## coincidence interface of Ir(111) with O-terminated α-quartz SiO2(0001), 13:4 supercell match, relative rotation 13.9°, with the strain (-0.4% and -0.4%) applied to SiO2
r2SCAN meta-GGA results
remark: an idealized interface; the partner has distorted
lowest formation energy of an interfacial Ir vacancy (against bulk Ir): 0.40 eV
lowest formation energy of an interfacial Ir interstitial (against bulk Ir): 0.84 eV

## coincidence interface of Ir(111) with Ti(0001), 16:13 lattice match, 13.9° rotation, strains of 2.7% and 2.7% in Ti
r2SCAN meta-GGA results
remark: an idealized interface; the interface's composition is only metastable
lowest formation energy of an interfacial Ir vacancy (against bulk Ir): 1.18 eV